Simulation summary

[r²SCAN] Ir₃Si₄ (#62), at 300 K: cubic forces at classical thermal displacements percent of harmonic = 14, four phonon percent of heat carrying phonons scattering = 4, tunnelling percent of conductivity = 3